Task: estimate the HSE06@PBE result for SnSi$_4$C$_5$ (I$\bar{4}$m2, no. 119).
Answer: calculated maximum bandgap in the neighbourhood of the Fermi energy 1.957 eV and calculated HOMO-LUMO energy gap ΔE$_{HL}$ 1.957 eV